DFT results

Crystal & Space group & System & Method & Defect formation enthalpy ΔH$_f$ [eV] \\
\hline
RbNbTeO$_6$ & #46 & neutral oxygen vacancy defect, at the O-rich extreme & r2SCAN & 2.4 \\
PdTa$_2$O$_7$ & #15 & neutral oxygen vacancy defect, at the O-rich extreme & r2SCAN & 1.8 \\